DFT results

r2SCAN+rVV10 run on amorphous Al₂O₃ bearing 7.2 fluorine atoms per square nanometer, reaction F* + Hf(NEtMe)4 → NEtMe* + HfF(NEtMe)3 (Hf(NEtMe)4 = tetrakis(ethylmethylamido)hafnium), in-plane cell area 2.22 nm² (remark: this method missed its lab check on barriers; a lower path may exist; includes a rearrangement of the surface; one patch of a glass that a learned potential made; the saddle may be that of another motion; the slab has a lower form) finished: transition-state energy relative to the adsorbed state = 2.74 eV
optB88-vdW//r2SCAN+rVV10 run on clean tungsten (110) surface, reaction C6H13F3NSi* → C3H4F3* + C3H9NSi* at a full inhibitor layer of (dimethylamino)dimethyl(3,3,3-trifluoropropyl)silane (bound by SiMe2(C2H4CF3)(NMe2) → SiC6H13NF3* + CH3*; 1.3 per nm²), in-plane cell area 1.48 nm² (remark: r2SCAN+rVV10 missed its lab check on layers' densities and losses) finished: activation barrier = 0.70 eV
RPBE//r2SCAN+rVV10 run on Co(0001)-(1×1)-H with H in fcc sites, reaction Ru(EtCp)2 → Ru(EtCp)* + EtCp* (Ru(EtCp)2 = bis(ethylcyclopentadienyl)ruthenium), in-plane cell area 0.84 nm² (remark: r2SCAN+rVV10 missed its lab check on barriers; a higher saddle may lie on the way; an unconfirmed saddle; crowded by its periodic images) finished: transition-state energy relative to the adsorbed state = 3.08 eV
optB88-vdW//r2SCAN+rVV10 run on clean copper (100) surface, reaction [C4H9S]* + Ru(EtCp)2 → EtCp* + [C4H9S]Ru(EtCp) (Ru(EtCp)2 = bis(ethylcyclopentadienyl)ruthenium) at a full inhibitor layer of butanethiol (bound by BuSH → C4H9S* + ½ H2; 5.9 per nm²), less one molecule per cell,, in-plane cell area 1.01 nm² (remark: not checked against measurements; a higher saddle may lie on the way; an inhibitor lifts off the surface, over an unknown barrier; crowded by its periodic images; from a constrained structure, not a true saddle; includes a rearrangement of the surface; the reference layer relaxed to a lower form; the top may be a constrained point on the way into the layer) finished: transition-state energy relative to the adsorbed state = 3.26 eV
r2SCAN+rVV10 run on amorphous SiO₂ bearing 4.1 fluorine atoms per square nanometer, reaction Ru(PhEt)(Et-chd) → Ru(PhEt)* + Et-chd (Ru(PhEt)(Et-chd) = (1-ethyl-1,4-cyclohexadiene)(ethylbenzene)ruthenium), in-plane cell area 1.45 nm² (remark: this method missed its lab check on barriers; a higher saddle may lie on the way; a lower path may exist; a structure isn't fully relaxed; an unconfirmed saddle; crowded by its periodic images; one patch of a glass that a learned potential made; the slab has a lower form) finished: transition-state energy relative to the adsorbed state = 2.02 eV
r2SCAN+rVV10 run on bare cubic TaN(100), distorted, reaction Ru(chd)(CO)3 → Ru(chd)(CO)2* + CO* (Ru(chd)(CO)3 = tricarbonyl(1,3-cyclohexadiene)ruthenium), in-plane cell area 1.54 nm² (remark: this method missed its lab check on barriers; a structure isn't fully relaxed; the ideal slab's distortion is peculiar to this cell; the saddle may be that of another motion) finished: transition-state energy relative to the adsorbed state = 0.70 eV, apparent activation energy relative to the separated reactants = -2.59 eV
r2SCAN+rVV10 run on (111)-oriented TiN terminated by a full monolayer of fluorine instead of the next plane of nitrogen, reaction MoOCl4 → MoCl4* + O* (in which further bonds part too), in-plane cell area 0.93 nm² (remark: this method missed its lab check on barriers; a structure isn't fully relaxed; includes a rearrangement of the surface; its electronic state is in doubt; other bonds change too; the path was followed in a higher electronic state; the saddle may be that of another motion) finished: transition-state energy relative to the adsorbed state = 0.27 eV
rev-vdW-DF2//r2SCAN+rVV10 run on Cu2O(100) with 5.6 bridging OH per nm² (a model of copper's native oxide), carrying the product of O-H* + Ru(dmpd)2 → O-Ru(dmpd)* + Hdmpd, reaction Ru(dmpd)* + H2 → RuH* + Hdmpd, in-plane cell area 1.43 nm² (remark: not checked against measurements; a bond of the adsorbed molecule is much longer than in the gas; a spin crossing wasn't calculated; the precursor's own reaction is doubtful; the reference surface relaxed to a lower form) finished: transition-state energy relative to the adsorbed state = 0.15 eV
ωB97M-V//r2SCAN+rVV10 run on amorphous HfO₂ with 6.7 OH/nm², reaction Hf(NEtMe)4 → HfC12H32N4(H)* (in which the surface's O-H bond parts, with what it took from the surface in brackets; Hf(NEtMe)4 = tetrakis(ethylmethylamido)hafnium) at a full inhibitor layer of ethanol (bound by EtOH + OH* → C2H5O* + H2O; 5.9 per nm²), less one molecule per cell,, in-plane cell area 1.19 nm² (remark: not checked against measurements; an unconfirmed saddle; crowded by its periodic images; one patch of a glass that a learned potential made) finished: transition-state energy relative to the adsorbed state = 0.79 eV
HSE06-D3(BJ)//r2SCAN+rVV10 run on (2×1)-reconstructed Si(100) with each dimer capped by one NH₂ and one H (NH₂ groups all on the same side of the row), reaction N-H* + MoO2Cl2 → N-MoO2Cl* + HCl, in-plane cell area 1.18 nm² (remark: r2SCAN+rVV10 missed its lab check on barriers) finished: transition-state energy relative to the adsorbed state = 0.51 eV, apparent activation energy relative to the separated reactants = -0.83 eV
HSE06-D3(BJ)//r2SCAN+rVV10 run on amorphous MoO3 with 4.1 OH per nm² (a model of molybdenum's native oxide), carrying the product of O-H* + Ru(C6H6)(chd) → O-Ru(C6H6)(chd·H)*, reaction Ru(C6H6)(chd·H)* + H2 → RuH(C6H6)* + chd·H2, in-plane cell area 1.46 nm² (remark: not checked against measurements; a lower path may exist; one patch of a glass that a learned potential made; the precursor's own reaction is doubtful) finished: transition-state energy relative to the adsorbed state = 1.60 eV, apparent activation energy relative to the separated reactants = 1.43 eV
rev-vdW-DF2//r2SCAN+rVV10 run on amorphous Si3N4 with 4.3 NH2 and 4.3 NH per nm², carrying the product of Ru(PhEt)(Et-chd) → Ru(PhEt)* + Et-chd, reaction Ru(PhEt)* + H2 → Ru(PhEt)(H2) (which leaves the surface, with the co-reactant's H-H bond parted), in-plane cell area 1.16 nm² (remark: not checked against measurements; a higher saddle may lie on the way; a lower path may exist; a spin crossing wasn't calculated; includes a rearrangement of the surface; its edge-sharing tetrahedra may be unusually reactive; its electronic state is in doubt; one patch of a glass that a learned potential made; the precursor's own reaction is doubtful; the reference surface relaxed to a lower form; the slab has a lower form; the surface rearranged as it relaxed) finished: transition-state energy relative to the adsorbed state = 0.29 eV
optB88-vdW//r2SCAN+rVV10 run on clean NiAl(110), reaction Hf(MeCp)2Me(OMe) → Hf(MeCp)2Me* + OMe* (Hf(MeCp)2Me(OMe) = methoxo(methyl)bis(methylcyclopentadienyl)hafnium), in-plane cell area 0.92 nm² (remark: r2SCAN+rVV10 missed its lab check on barriers; a lower path may exist; crowded by its periodic images) finished: transition-state energy relative to the adsorbed state = 1.33 eV, apparent activation energy relative to the separated reactants = 0.04 eV
RPBE//r2SCAN+rVV10 run on clean ruthenium (0001) surface, reaction C3H8ClSi* + H2O → SiMe3Cl + OH* at a full inhibitor layer of chlorotrimethylsilane (bound by SiMe3Cl → SiC3H8Cl* + ½ H2; 2.5 per nm²), in-plane cell area 1.57 nm² (remark: r2SCAN+rVV10 missed its lab check on layers' densities and losses; a barrierless path may exist; a higher saddle may lie on the way; includes a rearrangement of the surface; other bonds change too; some of the layer's molecules broke further as it was packed) finished: transition-state energy relative to the adsorbed state = 0.56 eV
rev-vdW-DF2//r2SCAN+rVV10 run on OH/H₂O-terminated GaN(0001), with OH on 3/4 and H₂O on 1/4 of the topmost Ga atoms, reaction Ru(tmm)(CO)3 → Ru(tmm)(CO)2* + CO (Ru(tmm)(CO)3 = tricarbonyl(trimethylenemethane)ruthenium), in-plane cell area 1.05 nm² (remark: r2SCAN+rVV10 missed its lab check on barriers; the polar slab has an unscreened field; the slab has a lower form) finished: transition-state energy relative to the adsorbed state = 1.72 eV, apparent activation energy relative to the separated reactants = 1.30 eV
rev-vdW-DF2//r2SCAN+rVV10 run on (2×1)-O/Mo(110) with 1/2 ML of O at 3-fold sites, reaction MoO2Cl2 → MoOCl2* + O*, in-plane cell area 1.12 nm² (remark: r2SCAN+rVV10 missed its lab check on barriers; a bond of the adsorbed molecule is much longer than in the gas; a higher saddle may lie on the way) finished: transition-state energy relative to the adsorbed state = 0.29 eV
r2SCAN+rVV10 run on bare Pt(111), reaction C2H3O2* + H2O → AcOH + OH* at a full inhibitor layer of acetic acid (bound by AcOH → C2H3O2* + ½ H2; 7.2 per nm²), 1.67 nm² cell (remark: this method missed its lab check on layers' densities and losses; a higher saddle may lie on the way; includes a rearrangement of the surface) finished: transition-state energy relative to the adsorbed state = 0.81 eV
r2SCAN+rVV10 run on NH₂/NH₃-terminated AlN(0001), with NH₂ on 3/4 and NH₃ on 1/4 of the topmost Al atoms, reaction N-H* + Si(nPr)(OMe)3 → N-Si(nPr)(OMe)2* + MeOH (Si(nPr)(OMe)3 = trimethoxy(propyl)silane), in-plane cell area 1.00 nm² (remark: this method missed its lab check on barriers; a higher saddle may lie on the way; an unconfirmed saddle; the polar slab has an unscreened field) finished: transition-state energy relative to the adsorbed state = 2.04 eV, apparent activation energy relative to the separated reactants = 1.21 eV
ωB97M-V//r2SCAN+rVV10 run on hydroxylated monoclinic ZrO2(-111), with 4.5 bridging OH per nm², carrying the product of O-H* + Ru(EtCp)(dmpd) → O-Ru(EtCp)* + Hdmpd, reaction Ru(EtCp)* + H2 → RuH(EtCp)* + H* (with that H on an atom that held the fragment), in-plane cell area 1.33 nm² (remark: not checked against measurements; a barrierless path may exist; includes a rearrangement of the surface; the adsorbed and transition states count from slightly different forms of the surface; the reference surface relaxed to a lower form; the surface rearranged as it relaxed) finished: transition-state energy relative to the adsorbed state = 0.49 eV
rev-vdW-DF2//r2SCAN+rVV10 run on (0001)-oriented 4H-SiC whose topmost Si atoms each carry one chemisorbed H, reaction Si-H* + Ru(dmbd)(CO)3 → Si-Ru(CO)3(dmbd·H)* (Ru(dmbd)(CO)3 = tricarbonyl(2,3-dimethylbutadiene)ruthenium), in-plane cell area 0.98 nm² (remark: r2SCAN+rVV10 missed its lab check on barriers; on the hexagonally stacked one of this polytype's two terraces) finished: transition-state energy relative to the adsorbed state = 2.26 eV, apparent activation energy relative to the separated reactants = 1.85 eV
rev-vdW-DF2//r2SCAN+rVV10 run on bare C54-TiSi2(001), reaction C4H12NSi* + H2O → C4H13NSi + OH* at a full inhibitor layer of bis(dimethylamino)dimethylsilane (bound by SiMe2(NMe2)2 → SiC4H12N* + C2H6N*; 1.3 per nm²), 1.57 nm² cell (remark: r2SCAN+rVV10 missed its lab check on layers' densities and losses; the slab has a lower form) finished: transition-state energy relative to the adsorbed state = 0.55 eV, apparent activation energy relative to the separated reactants = -0.12 eV, adsorbed-product state energy with respect to the isolated reactants = -1.14 eV, ΔE, separated reactants → separated products = 0.02 eV, energy required to desorb the gaseous product = 1.16 eV
optB88-vdW//r2SCAN+rVV10 run on Si₀.₅Ge₀.₅(100) surface with each dimer's Si bearing OH and its Ge bearing H, on alternate sides of the dimer row, reaction O-H* + MoOCl4 → O-MoOCl3* + HCl, in-plane cell area 1.22 nm² (remark: r2SCAN+rVV10 missed its lab check on barriers; an electron probably moves on adsorption; one random arrangement of the alloy) finished: transition-state energy relative to the adsorbed state = 0.73 eV
r2SCAN+rVV10 run on amorphous WO3 with 4.1 OH per nm² (a model of tungsten's native oxide), carrying the product of O-H* + RuCpEt(CO)2 → O-Ru(C5H5)(CO)2* + C2H6, reaction Ru(C5H5)(CO)2* + H2 → RuH(C5H5)(CO)2* + H* (with that H on an atom that held the fragment, and then RuC7H6O2 leaves to the gas), in-plane cell area 1.46 nm² (remark: not checked against measurements; one patch of a glass that a learned potential made; the precursor's own reaction is doubtful) finished: transition-state energy relative to the adsorbed state = 1.18 eV, apparent activation energy relative to the separated reactants = 1.08 eV, reaction energy from the separated reactants to the adsorbed products, with the surface annealed = -0.22 eV, annealed-surface reaction energy, separated reactants to separated products = 0.65 eV, energy required to desorb the gaseous product = 0.87 eV
RPBE//r2SCAN+rVV10 run on bare WC(0001) with W termination, reaction Ru(dmbd)(CO)3 → Ru(dmbd)(CO)2* + CO* (Ru(dmbd)(CO)3 = tricarbonyl(2,3-dimethylbutadiene)ruthenium), in-plane cell area 0.88 nm² (remark: r2SCAN+rVV10 missed its lab check on barriers; a lower path may exist; other bonds change too) finished: transition-state energy relative to the adsorbed state = 0.82 eV, apparent activation energy relative to the separated reactants = -1.67 eV